DFT results

Calculations on an H atom (of a hydroxyl; nearest O at 1.082 and 1.38 Å; its O has Ga at 1.95 Å (which has 4 O), Zn at 1.96 Å (4 O), In at 2.43 Å (5 O)) at interstitial H (charge -1; as a hydroxyl; nearest metals Zn at 2.4 Å, Ga at 2.5 Å, In at 2.6 Å, In at 2.7 Å and In at 2.8 Å) in a-In–Ga–Zn–O with cation ratio In:Ga:Zn = 5:1:3 with r²SCAN (remark: such values missed their lab check, which had only other elements; a learned potential made the glass; metals trap two of the electrons, and in HSE06 such forms are almost never as stable as charge +1) yield a ²H C_Q of 0.066 MHz and a η (EFG) of 0.14.
Calculations on the (V(O) + Na(Zn)) complex in ZnO (zinc oxide) (net charge +1 e) with r²SCAN (remark: such values missed their lab check) yield an initial-state ΔBE(O 1s) vs. defect-free crystal (single atom at r = 2.6 Å from defect center) of -0.44 eV, a ΔE_B(O 1s) relative to the perfect crystal (initial state, mean of 2 atoms 2.7 Å from the defect centre) of -0.52 eV, an initial-state ΔBE(O 1s) vs. defect-free crystal (single atom at r = 3.1 Å from defect center) of 0.61 eV, a ΔE_B(O 1s) relative to the perfect crystal (initial state, mean of 3 atoms 3.4 Å from the defect centre) of 0.70 eV, a ΔE_B(O 1s) relative to the perfect crystal (initial state, mean of 2 atoms 3.8 Å from the defect centre) of 0.68 eV and an initial-state ΔBE(O 1s) vs. defect-free crystal (single atom at r = 4.0 Å from defect center) of 0.72 eV.
Calculations on an O atom (neighbours Ga at 1.78 Å (which has 3 O), Zn at 1.90 Å (4 O), Zn at 1.97 Å (5 O); 2.91 Å from the defect) at an O vacancy (charge +1; the missing O was bonded to 1 Ga and 3 Zn; nearest metals Ga at 1.8 Å, Zn at 1.9 Å, Zn at 2.1 Å, Zn at 2.6 Å and Zn at 3.3 Å) in amorphous In-Ga-Zn oxide (In:Ga:Zn = 1:3:6) with HSE06 on r2SCAN geometries (remark: a learned potential made the glass; this form is never the stable one in HSE06) yield a s contribution to the local spin moment in the PAW sphere of 0.005 electrons and a p-orbital spin population in the atom's PAW sphere of 0.077 electrons.
Calculations on an O atom (bonded to 2 In and 2 Ga; 2.71 Å from the defect) at an O vacancy (charge 0; the missing O was bonded to 1 In and 2 Ga; nearest metals Ga at 2.0 Å, In at 2.1 Å, Ga at 2.3 Å, In at 2.4 Å and In at 3.2 Å) in non-crystalline In-Ga oxide of metal composition In:Ga = 2:1 with HSE06 on r2SCAN geometries (remark: such values missed their lab check; a learned potential made the glass) yield a ¹⁷O QCC (C_Q) of 3.90 MHz.
With HSE06 ΔSCF on r2SCAN+rVV10 geometries, we obtain for chlorinated rutile TiO2(110), with 2.6 terminal Cl and 2.6 bridging Cl per nm² (remark: its lab check passed, but had no case like this; the substrate's Ti line converged slowly; its calibration, in a metal, may not carry over) a bulk-like Ti 2p3/2 binding energy at about 6 Å depth (vacuum-level reference, calibrated using one measured line) of 464.74 eV.
With transition-state theory with Eckart tunneling on ωB97M-V//ωB97X-D3(BJ), we obtain for the gas-phase reaction Ru(cyclo[CHCHCHCHN])(EtCp) + Si(OH)4 → Ru(OSi(OH)3)(EtCp) + cyclo[CHCHCHCHNH] (second reactant: a molecular model of a silanol, in a model with no Si-H; surface modeled: silica) (remark: not checked against measurements) a log10 of the per-collision reaction probability at 100 °C in the high-pressure limit of -18.7, a log10 of the per-collision reaction probability at 200 °C in the high-pressure limit of -16.1, a log10 of the per-collision reaction probability at 300 °C in the high-pressure limit of -14.4 and a log10 of the per-collision reaction probability at 400 °C in the high-pressure limit of -13.2.
Calculations on the aqueous cleavage of the Ge-N bond of Ge(OH)3-NHGeH3 (a cluster model of germanium oxynitride) by HF (associative attack at 1 molar etchant, with 3 more water molecules included explicitly) with r2SCAN-D4/SMD//B3LYP-D4 (remark: this method missed its lab check; the change with temperature is unreliable) yield a log10 k (Eyring, per bond, k in s⁻¹, 80 °C, 1 M etchant) of 6.7.
With PBEsol ΔSCF on r2SCAN+rVV10 geometries, we obtain for a surface Mo atom (bonded to 10 Mo, and to O of the adsorbate; 0.1 Å above the adsorbate-free surface's top heavy atom; one of 2 alike) beside reacted AlMe2(OiPr) (split into C4H10AlO (on Mo) and CH3 (on Mo)) on clean (110) surface of molybdenum (adsorbed at an areal density of 0.89/nm²) (remark: its lab check passed, but had no case like this; other products may be lower) a Mo 3d5/2 core-level binding energy relative to E_F (calibrated against one experimental peak) of 227.82 eV and a binding energy offset of the molybdenum 3d5/2 photoemission peak from the substrate's own peak of -0.08 eV.
With PBEsol ΔSCF on r2SCAN+rVV10 geometries, we obtain for a Cl atom (in Cl2HSi; bonded to Si) of reacted SiHCl3 (split into Cl2HSi (on O and Zr) and Cl (on Zr)) on hydroxylated (-111) surface of monoclinic ZrO2 with 4.5 bridging OH groups per nm² (adsorbed at an areal density of 0.75/nm²) (remark: its lab check passed, but had no case like this; other products may be lower) a Cl 2p3/2 core-electron binding energy (CEBE) from the adsorbate-free substrate's vacuum level on a scale anchored to one measured line of 203.18 eV.
Calculations on an I atom (bonded to Si; accepting an H bond from O; one of 3 alike) of intact adsorbed SiI4 on amorphous Al2O3 with 7.2 OH per nm² (coverage 0.90 per nm²) with r2SCAN on r2SCAN+rVV10 geometries (remark: one small patch, and a learned potential made the glass; the surface is metastable, as it has a lower form; at best metastable, as a reacted form is lower) yield a Bader atomic charge q(I) in the electronic ground state of -0.49 e, a net Bader charge of the core-ionized iodine atom, core-hole charge included of 0.10 e, a number of electrons gained by the adsorbate on core-hole formation from Bader analysis, which overestimates the charge transfer of 0.12 and an initial-state I 3d5/2 CLS range over like atoms (max − min) of 0.23 eV.
With HSE06 on r2SCAN+rVV10 geometries, we obtain for a free-standing (010) film of 6 cation layers cut from polar orthorhombic (Pca21) Hf0.5Zr0.5O2 (polar axis c, Hf and Zr in alternate planes, with 1 × (O added as a peroxide) on each face per 27 Å² cell) (remark: this method missed its lab check; the k-mesh can miss a band edge) an E_vac − E_VBM(bulk) on the side with the higher vacuum level of 8.53 eV and a bulk-referenced ionization potential on the side with the lower vacuum level of 8.42 eV.
With r2SCAN+rVV10, we obtain for the 180° domain wall on (100) in polar orthorhombic (Pca21) HfO2 (with the tetragonal pattern reversed and the polar layers shifted by half a cell) a mean Hf bond length inside a domain of 2.143 Å, a ⟨d(Hf)⟩ at the DW of 2.175 Å and an average bond distance around Hf in the transition state of domain-wall migration of 2.175 Å.
With r2SCAN ΔSCF on HSE06 geometries, we obtain for a Zr atom (bonded to 6 O at 1.95 to 2.21 Å; 0.1 Å into the amorphous ZrO2 from the interface) in a stack of bilayer of a-ZrO2 on top of a-SiO2 (remark: atoms' shifts narrowly missed their lab check; one small model of the interface) a Zr 3d core-level shift with respect to the mean binding energy in the a-ZrO2 interior of 0.08 eV.
With transition-state theory on HSE06-D3(BJ)//r2SCAN+rVV10, we obtain for the reaction O-H* + SiH3Me → O-SiH2Me* + H2 (SiH3Me = methylsilane) on amorphous Si2N2O surface terminated with 1.7 NH2, 3.4 OH and 3.4 NH groups per nm² (surface cell area 1.18 nm², p = 10 Pa) (remark: r2SCAN+rVV10 missed its lab check on sticking probabilities; its edge-sharing tetrahedra may be unusually reactive; one patch of a glass that a learned potential made; the slab has a lower form) a log10 of net reaction events per site per second at 150 °C, disregarding competing reactions of -9.9, a log10 of net reaction events per site per second at 250 °C, disregarding competing reactions of -7.9, a log10 of net reaction events per site per second at 350 °C, disregarding competing reactions of -6.5 and a log10 of net reaction events per site per second at 450 °C, disregarding competing reactions of -5.5.
Calculations on wurtzite GaN doped with Ti (18.8% of cation sites), charge-compensated by cation vacancies (6.25% of cation sites) (no applied stress, one SQS realization with cell contents Ga36Ti9N48) with HSE06 on r2SCAN+rVV10 geometries (remark: this method missed its lab check) yield a theoretical energy band gap (counting any defect levels) of 3.0 eV.
With PBE0-D3(BJ)//ωB97X-D3(BJ), we obtain for the gas-phase electron–WO2F2 collision process yielding the WO2F⁺ fragment ion, a neutral F atom and 2 free electrons (remark: not checked against measurements) a thermochemical reaction threshold ΔE(0 K) of 15.77 eV.
Calculations on Sb on Si's site next to a vacancy of Si in diamond cubic Si (space group Fd-3m) (charge -2, spin 1/2, about D3d symmetry, nucleus: Si with 4 Si at 2.34 to 2.37 Å, 2.34 Å from the atom with the most spin, mean of 12 alike) with DD-PBE0 on HSE06 geometries (remark: probably depends on the cell's size; sensitive to the k-mesh) yield a net spin within the atom's Voronoi cell of 0.004 electrons.
With HSE06-D3(BJ)//r2SCAN+rVV10, we obtain for the reaction Ru(C6H6)(chd) → C12H13Ru* + H* (by C-H scission, and then H2O leaves to the gas, taking the surface's OH with it; Ru(C6H6)(chd) = (benzene)(1,3-cyclohexadiene)ruthenium) on Cu2O(100) with 5.6 bridging OH per nm² (a model of copper's native oxide) (1.43 nm² cell) (remark: not checked against measurements) a reaction energy from the separated reactants to the adsorbed products, with the surface annealed of -0.96 eV, an overall reaction energy, separated reactants to separated products (annealed surface) of -0.32 eV and a desorption energy of the gaseous by-product of 0.64 eV.
Calculations on an O atom (bonded to 1 Ga and 3 Zn at 1.83 to 2.40 Å) in non-crystalline Ga-Zn oxide of metal composition Ga:Zn = 1:1 (undefected host, quenched structure no. 1) with r2SCAN with semicore states (remark: such values missed their lab check; a learned potential made the glass) yield a ¹⁷O QCC (C_Q) of 3.77 MHz.
With harmonic transition-state theory on RPBE//rev-vdW-DF2, we obtain for the surface reaction Si2H6_ad → SiH3SiH2_ad + H_ad on Si-terminated MoSi2(112) (tetragonal phase) in the presence of 19.4 coadsorbed Mo per nm² (in-plane cell area 1.24 nm²) (remark: the surface itself rearranges; the layer rearranges into a lower form than its reference; only an estimate, as no saddle converged) a log10 of the reactive sticking coefficient at 300 °C of 0.0.
Calculations on polar orthorhombic (Pca21) HfO2 with La on 6.25% of the cation sites and compensating vacancies on 1.56% of the O sites ((001) film at +3% biaxial strain, one quasi-random Hf30La2O63 cell) with r2SCAN+rVV10 yield a volume per cation of 35.29 Å3, an average anion off-centering along the polar direction, relative to the fluorite sites of 0.227 Å and a (σ_xx + σ_yy)/2 with z along the plane normal, tensile positive of 10.1 GPa.
With GGA-PBEsol, we obtain for a vacancy of Ni in Ni (space group Fm-3m) a difference in total spin moment between the defective and perfect supercells, M(defect) − M(perfect) of -0.6 μ_B.
With r2SCAN-D4//ωB97X-D3(BJ), we obtain for the dissociation of an isolated SnH2I molecule into SnH2 and I⁻ upon capture of a free electron (remark: not checked against measurements) a thermochemical reaction threshold ΔE(0 K) of -1.08 eV.
Calculations on CsHg (space group P-1, No. 2) (r2SCAN-relaxed structure, a < b < c) with r2SCAN + Boltzmann transport with a constant mean free path (remark: this method missed its lab check; the mean Hall coefficient's sign depends on the scattering that is assumed; the bands' parts of the mean Hall coefficient nearly cancel, so unequal scattering could change even its sign) yield a directionally averaged low-field Hall coefficient R_0 at T = 295 K of 2.02 ×10⁻¹⁰ m³/C.
With B2GP-PLYP-D3(BJ)//ωB97X-D3(BJ), we obtain for the gas-phase dissociative ionization e⁻ + WF5(OtBu) → WF5 + OtBu⁺ (rearranged) + 2 e⁻ (remark: not checked against measurements) a thermochemical reaction threshold ΔE(0 K) of 10.18 eV.
With r2SCAN on HSE06 geometries, we obtain for the (H(i) + N(O)) complex in zircon-type hafnium silicate (charge +1, spin 1/2, about C1 symmetry, nucleus: O with 1 Si at 1.63 Å and 2 Hf at 2.14 to 2.30 Å, 2.5 Å from the atom with the most spin) (remark: this charge is never the stable one; in a test radical the isotropic part was over 25% off the all-electron value) a Fermi contact hyperfine coupling a_iso of ¹⁷O of -24.8 MHz and an electron–nuclear dipolar coupling constant T for ¹⁷O (A∥ = A_iso + 2T) of -16.5 MHz.
With DD-PBE0 on HSE06 geometries, we obtain for the (V(Ga) + W(In)) complex in InGaZnO4 (IGZO) (space group P2/m, No. 10) (Ga and Zn ordered in rows, charge +2, spin 1, on the In site with 6 O at a mean 2.19 Å, about C1 symmetry) a total net spin on gallium atoms of -0.01 electrons, a total net spin on indium atoms of 0.00 electrons, a total net spin on oxygen atoms of 1.98 electrons, a total net spin on tungsten atoms of 0.00 electrons and a total net spin on zinc atoms of 0.04 electrons.
With HSE, we obtain for the V(Ga) defect in monoclinic gallium oxide (charge +2, spin 3/2, on the Ga site with 4 O at a mean 1.84 Å, about C1 symmetry, nucleus: Ga with 6 O at 1.90 to 2.11 Å, 1.98 Å from the atom with the most spin) (remark: a lower, rearranged state exists; the state is in doubt; the ground state is unsure; the isotropic part lacks core polarization) a principal value of A(⁶⁹Ga) closest to zero of -26.6 MHz, a ⁶⁹Ga A-tensor eigenvalue of intermediate magnitude of -26.9 MHz and a largest-magnitude principal value of the ⁶⁹Ga hyperfine tensor of -27.8 MHz.
With LDA, we obtain for Zn-doped wurtzite Al0.75Sc0.25N with 12.5% cation substitution and compensating N vacancies on 4.17% of N sites (no applied stress, one SQS realization with cell contents Al30Sc12Zn6N46) (remark: the same calculation in HSE06 missed its lab check) a theoretical energy band gap (counting any defect levels) of 1.2 eV.
With r2SCAN+rVV10, we obtain for polar o-ZrO2 with 6.25% of the cations replaced by Si (biaxially strained (-1%) (111) film, single Zr30Si2O64 SQS, coherent polarization reversal by exchange of the polar and nonpolar spacer layers) an average relative displacement of anions and cations on polarization reversal of 0.436 Å and an effective charge per anion over the polarisation reversal path of -1.95 e.
With harmonic transition-state theory on rev-vdW-DF2, we obtain for AlClI(ads) → AlI(ads) + Cl(ads) on Al-terminated θ-phase CuAl2(001) (remark: this method missed its lab check on barriers) a lg(k_fwd/s⁻¹) at 200 °C of 9.0, a lg(k_fwd/s⁻¹) at 300 °C of 9.6, a lg(k_fwd/s⁻¹) at 400 °C of 10.1 and a lg(k_rev/s⁻¹) at 300 °C, site-normalised, unit coverages of 10.4.
Calculations on bis(cyclopentadienyl)ruthenium adsorbed on a full inhibitor layer of butylphosphonic acid (bound by BuPO3H2 + OH* → PC4H10O3* + H2O; 3.4 per nm²), less one molecule per cell, on a-SiO2 (4.1 OH/nm²) (surface cell area 1.45 nm², p = 10 Pa) with transition-state theory on rev-vdW-DF2//r2SCAN+rVV10 (remark: not checked against measurements; one patch of a glass that a learned potential made; the slab has a lower form; with estimated vibrations) yield a log₁₀ of the equilibrium fractional surface coverage of the undissociated molecule at 250 °C, reactions excluded of -4.9.